When orthorhombic CdCr₂SeS₃ (Imm2, #44) is calculated with r2SCAN, the μ_Se is -0.10 Bohr magnetons.
When tetragonal Ba₂PtZn₃Ge₄ (P4̄m2, #115) is calculated with r2SCAN, the real dielectric function ε1(633 nm) is 2.9 and the imaginary permittivity ε″ at 633 nm is 13.